1. amorphous InGaZnO₄ generated with a cooling rate of 3 K/ps, Ga atom (bonded to 4 O; 3.20 Å from the defect) at an O vacancy holding one H (charge +1; as H on metal; the missing O was bonded to 1 Ga and 3 Zn; nearest metals Ga at 1.8 Å, Zn at 1.9 Å, Zn at 2.9 Å, Zn at 3.1 Å and Ga at 3.3 Å): HSE06 on r2SCAN geometries (remark: such values missed their lab check; a learned potential made the glass; includes a lasting rearrangement of the glass) ⁷¹Ga quadrupolar coupling constant C_Q 31.2 MHz